{"compound": "amorphous Al2O3 between TaN(001) electrodes with 4.8 more O per nm²", "system": "model's 38 N atoms bonded to six Ta in the electrode in a stack", "method": "PBEsol on r²SCAN geometries", "remark": "atoms' shifts narrowly missed their lab check; one small model of the interface; the stack has a lower, rebuilt form", "mean N 1s XPS binding-energy shift (initial-state approximation, referenced to the mean line position inside the electrode) [eV]": 0.01, "lowest N 1s binding energy shift in the initial-state approximation, relative to the average binding energy in the electrode interior [eV]": -0.27, "upper end of the range of initial-state N 1s XPS shifts relative to the mean line within the electrode [eV]": 0.26}
{"compound": "Si3N4/GaN system (polar GaN orientations)", "system": "model's 5 N atoms bonded to three Ga and one H in the GaN in a stack", "method": "PBEsol on HSE06 geometries", "remark": "atoms' shifts narrowly missed their lab check; one small model of the interface", "mean initial-state N 1s BE shift vs. the mean line inside the GaN [eV]": 0.27, "min ΔEB(N 1s, initial state) relative to the GaN interior mean [eV]": 0.19, "maximum initial-state N 1s binding energy shift relative to the average line inside the GaN [eV]": 0.36}